| Crystal | Space group | Case | Theory | Remark | Substitution energy [eV] |
|---|---|---|---|---|---|
| tetragonal Ga₂Te₅ | I4/m | Ru on the Ga site, 1 in 8 | LDA | doubtful: it includes the strain energy of another functional's geometry | 2.4 |
| trigonal Se₃Sn₂Sr | P-3m1 | As on the Se site (next to 6 Sn), 1 in 12 | optPBE-vdW | - | 1.5 |
| tetragonal CFeLa₂Zn | P4/mmm | Ni on the Zn site, 1 in 6 | AM05 | doubtful: it includes the strain energy of another functional's geometry | 1.3 |
| hexagonal Ba₃FeN₃ | P6₃/m | O on the N site, 1 in 12 | BLYP | doubtful: it includes the strain energy of another functional's geometry | -2.4 |
| chalcopyrite CdGeP2 | I-42d | B substituting for Ge, 1 in 8 | MACE-MPA-0+D3(BJ) (machine-learned potential) | - | 0.5 |
| tetragonal CuEuGa₃ | I4mm | Pb on the Ga site (5-fold site), 1 in 15 | PBEsol | not the ground state | 0.9 |
| tetragonal B₂Ir₅Mg₂Ti | P4/mbm | Ag on the Ir site (4-fold site), 1 in 20 | r2SCAN | - | 2.4 |
| trigonal PdTe₂ | P-3m1 | Se on the Te site, 1 in 36 | PET-OMat-S (machine-learned potential) | - | 0.2 |
| orthorhombic GaNOZn | Pca2₁ | Ti on the Ga site, 1 in 8 | r2SCAN+rVV10 | doubtful | -1.2 |
| tetragonal BiGe₅La₈ | I-4 | Sn on the Ge site (site 1 of 2), 1 in 10 | PET-MAD-S 1.6 (machine-learned potential) | - | 0.3 |
| triclinic ordered Sn₁.₅Si₂.₅GeC₃ | P1 | Al on the Si site (site 5 of 5), 1 in 10 | PBEsol | - | -1.0 |
| CdI2-type Te₂Ti | - | Ga on the Ti site, 1 in 9 | vdW-DF3-opt1 | - | 2.3 |